Q: What does r²SCAN+rVV10 give for an isolated Ru adatom on Cu(111) with 25% Zn in the top layer (remark: this method missed its lab check on metal adatoms; the added element's arrangement is assumed)?
A: The Eb of the adatom relative to the free atom (negative = bound) is -3.592 eV.

Task: estimate the DFT (PBEsol) result for a Ru self-adatom on Ru(0001) with 25 at.% Sb in the outermost layer (remark: the same calculation in r2SCAN+rVV10 missed its lab check on metal adatoms; functionals disagree on its spin; the added element's arrangement is assumed).
Answer: Eb of the adatom relative to the free atom (negative = bound) -5.529 eV

Q: What does r²SCAN+rVV10 give for a Mo self-adatom on Mo(110) with 25 at.% Co in the outermost layer (remark: this method missed its lab check on metal adatoms; the added element's arrangement is assumed)?
A: The Eb of the adatom relative to the free atom (negative = bound) is -4.859 eV.

Task: estimate the DFT (PBEsol) result for an isolated Ru adatom on W(110) with 25% Sb in the top layer (remark: the same calculation in r2SCAN+rVV10 missed its lab check on metal adatoms; the adatom is metastable, as it's lower once it enters or rearranges the surface; the adatom is partly embedded, or the surface buckles under it; the added element's arrangement is assumed).
Answer: Eb of the adatom relative to the free atom (negative = bound) -6.725 eV